Calculated properties

With HSE06, we obtain for Ge on Si's site next to interstitial Li in alpha-quartz SiO2 (P3221) (charge 0, spin 1/2, about C1 symmetry, nucleus: Ge with 4 O at 1.78 to 2.01 Å, part of the defect and with the most spin) (remark: this charge is never the stable one; the isotropic part lacks core polarization) a smallest-magnitude principal value of the ⁷³Ge hyperfine tensor of -809 MHz, a ⁷³Ge hyperfine principal value A_2 (ordered by magnitude) of -812 MHz and a ⁷³Ge principal hyperfine coupling constant (largest in magnitude) of -849 MHz.
Calculations on F transfer to the surface (WOF4* → WOF3* + F*) on the Si-terminated (112) slab of tetragonal WSi2 with a preadsorbed Cl layer of 6.4 atoms nm⁻² (lateral cell area: 1.24 nm²) with r2SCAN+rVV10//rev-vdW-DF2 (remark: the same calculation in rev-vdW-DF2 missed its lab check on clean surfaces' barriers; the surface itself rearranges; the layer has a lower arrangement that the search missed; may include a further rebuilding of the surface) yield an activation energy from the adsorbed reactant of 0.78 eV.
With LAK on r2SCAN geometries, we obtain for a Ga atom (bonded to 5 O; 3.90 Å from the defect) at interstitial H (charge -1; as H on metal; nearest metals Ga at 1.9 Å, Ga at 2.0 Å, In at 2.0 Å, Zn at 2.6 Å and In at 3.3 Å) in amorphous indium gallium zinc oxide with an atomic ratio of In:Ga:Zn = 2:3:1 (remark: such values missed their lab check; a learned potential made the glass; usually not the lowest form at this charge) a ⁷¹Ga C_Q of 20.0 MHz.
Calculations on interstitially incorporated Ni in amorphous MgSiO3 (charge state q = +1, arithmetic mean over cells) with r2SCAN (remark: not checked against measurements; a learned potential made the glass) yield a barrier to diffuse 10 Å from its lowest-energy site of 1.92 eV.
Calculations on the reaction Si3H8(g) → Si3H7* + H* (dissociative adsorption) at neighbouring atoms of two dimers in one row (bare Si and bare Si) on otherwise H-passivated Si(001)-2×1 surface (lateral cell area of 2.36 nm²) with transition-state theory on RPBE//r2SCAN+rVV10 (remark: r2SCAN+rVV10 missed its lab check on barriers) yield a common logarithm of the barrier-crossing frequency per free site, in s⁻¹, from the gas at 1 Torr and 400 °C of -1.6, a common logarithm of the barrier-crossing frequency per free site, in s⁻¹, from the gas at 1 Torr and 600 °C of -1.1, a common logarithm of the barrier-crossing frequency per free site, in s⁻¹, from the gas at 1 Torr and 800 °C of -0.8 and a common logarithm of the barrier-crossing frequency per free site, in s⁻¹, from the gas at 1 Torr and 1000 °C of -0.6.
With HSE06 on r2SCAN geometries, we obtain for a Ga atom (neighbours O at 1.89, 1.90, 1.92, 2.10 and 2.19 Å; H at 1.88 Å; nearest metal Ga at 3.03 Å; 1.88 Å from the defect) at an O vacancy holding one H (charge -1; as H on metal; the missing O was bonded to 3 In and 1 Ga; nearest metals In at 1.9 Å, In at 2.0 Å, Ga at 2.1 Å, In at 2.7 Å and Ga at 3.7 Å) in amorphous In-Ga mixed oxide with a molar In-to-Ga ratio of 3:1 (remark: such values missed their lab check; a learned potential made the glass; it may ionize in a larger cell; metals trap two of the electrons, and in HSE06 such forms are almost never as stable as charge +1) a ⁷¹Ga C_Q of 14.1 MHz and an EFG tensor asymmetry of 0.71.
Calculations on one chlorine atom introduced into the amorphous TaC structure (in one cell, at the most stable site, with nearby atoms Ta 2.57, Ta 2.62, Ta 2.73, C 2.79, Ta 2.81, C 2.85, C 2.89, C 2.94, Ta 3.15 Å away) with r2SCAN (remark: a most stable site has a host atom moved to another place, and a lower one may have been missed; a learned potential made the glass) yield a Bader charge Q_B of chlorine of -0.75 e, an approximate volume change per added Cl atom of 6.3 Å³ and a displacement of the most displaced host atom (C) of 3.00 Å.
Calculations on an O atom (bonded to 3 In and 1 Zn; 2.89 Å from the defect) at an O vacancy holding two H (charge 0; as two H on metals; the missing O was bonded to 2 In and 2 Zn; nearest metals Zn at 2.0 Å, In at 2.1 Å, Zn at 2.5 Å, In at 2.7 Å and In at 3.4 Å) in amorphous In-Zn mixed oxide with a molar In-to-Zn ratio of 1:1 with r2SCAN (remark: such values missed their lab check; a learned potential made the glass; the structure isn't a minimum in HSE06; the sign means little, as η is near 1) yield a ¹⁷O C_Q of -2.07 MHz and an EFG tensor asymmetry of 0.94.
Calculations on the etch step CF4(g) → CF3 (on 1 O) + F (on 1 Sn) (CF4 breaking its C-F bond) on pristine (110) facet of rutile-phase SnO2 (1.29 nm² slab model) with transition-state theory on r2SCAN+rVV10 (remark: not checked against measurements; sensitive to the slab's thickness) yield a log10 of the elementary-step rate per free surface site in s⁻¹ from the gas at p = 1 Torr and T = 25 °C of -21.6, a log10 of the elementary-step rate per free surface site in s⁻¹ from the gas at p = 1 Torr and T = 250 °C of -11.3, a log10 of the elementary-step rate per free surface site in s⁻¹ from the gas at p = 1 Torr and T = 600 °C of -5.7, a log10 of the rate constant in s⁻¹ for passage from the adsorbed state through the TS at 25 °C of -18.7, a log10 of the rate constant in s⁻¹ for passage from the adsorbed state through the TS at 250 °C of -5.5 and a log10 of the rate constant in s⁻¹ for passage from the adsorbed state through the TS at 600 °C of 1.6.
Calculations on the O_i defect in o-hafnium dioxide (Pca21) (spin magnetic moments of 1 and 0 μB in charge states +1 and 0, respectively) with HISS (remark: one charge is never the lowest (negative U); such values missed their lab check) yield a spectral width of the emission at T = 0 K (e⁻ capture, initial q = +1) of 0.58 eV.
With RPBE//rev-vdW-DF2, we obtain for dissociation of adsorbed CH3CH(CH3)NCHCHNC(CH2)CH3 into CH3C(CH2)NCHCHNC(CH3)CH3* and H* on Al-terminated NiAl(100) (remark: not checked against measurements) a reaction energy relative to isolated adsorbed species, without coadsorbate interactions of -0.05 eV.
With PBEsol, we obtain for the band of the rock of CH3 bonded to N (mixed with the antisymmetric deformation of CH3 bonded to N; the highest in wavenumber of 3 such; 4 modes per cell) at the reacting site after the step Hf(NMe2)4 → Hf(NMe2)3* + NMe2* on bare GaN(10-10) (A_cell = 1.0 nm²) (remark: not checked against measurements; the product may have lower forms; rough, from few k-points) an IR band intensity per simulation cell (sum over both field directions parallel to the surface) of 11 km/mol.
Calculations on an O atom (bonded to 2 Si at 1.69 to 1.70 Å, 1 Hf at 2.52 Å and 1 Zr at 2.79 Å; 2.8 Å from the defect's centre; 0.4 Å into the amorphous SiO2 from the interface) at an O vacancy with added Cl (charge +1; 0.1 Å into the amorphous SiO2 from the interface) in a stack of orthorhombic Hf0.5Zr0.5O2(100) on amorphous SiO2 with r2SCAN ΔSCF on HSE06 geometries (remark: atoms' shifts narrowly missed their lab check; one small model of the interface; the alloy is an ordered stand-in; includes this model's interface dipole) yield an O 1s core-level binding energy shift, referenced to the mean line inside orthorhombic Hf0.5Zr0.5O2 without the defect of 2.42 eV.
With HSE06, we obtain for an interstitial H atom near the interface of a HfO2 layer on Si(001) (0.1 Å into the amorphous HfO2 from interface 2, the lower (001) face of Si against HfO2, bonded to 2 Si at charge +1, bonded to 1 Si at charge -1) (remark: one site in one model; its rebonding leaves an atom further out short of a bond; this method missed its lab check) an effective correlation energy U for defect charge q = 0 of -0.55 eV.
Calculations on the ligand redistribution RuHCl(CO)3(g) + SiH4(g) → RuH2(CO)3(g) + SiH3Cl(g) with ωB97X-D3(BJ) yield a Ru–Cl interatomic distance for the bond that reacts in the first reactant of 2.33 Å, a Mayer's bond order for the reacting ruthenium-chlorine bond in the first-listed reactant of 0.82, an atomic charge of Ru in the first reactant from Hirshfeld population analysis of 0.27 e, a Si–H bond length (reacting bond, second reactant) of 1.48 Å, a MBO(Si–H) for the reacting bond in the second reactant of 0.96 and a Hirshfeld charge of the silicon atom in the second reactant of 0.29 e.
Calculations on (Ca, Si)-codoped w-AlN with Ca on 16.7% and Si on 16.7% of cation sites ((0001) film with ε_xx = ε_yy = +3% in the film plane, one Al32Ca8Si8N48 SQS supercell, all dipoles reversed together via the layered hexagonal structure) with r2SCAN+rVV10 yield a transition-state cell volume normalized per cation site of 20.63 Å³, a saddle-point c/a ratio of 1.355 and a theoretical E_gap (at the transition state) of 2.9 eV.